Simulation summary

TASK run on a-Y₂O₃/a-SiO₂ interface with a nearby oxygen vacancy, interface 1, depth 2.7 Å into a-Y₂O₃, 4 yttrium neighbors (remark: one site in one model; shallow levels aren't counted; the defect moves or rebonds away from this site; a lower structure may be missing) finished: preferred charge state for a Fermi level at the valence band top of amorphous Y₂O₃ = 2 e, stable charge state with the Fermi level at the conduction band minimum of a-Y₂O₃ = -2 e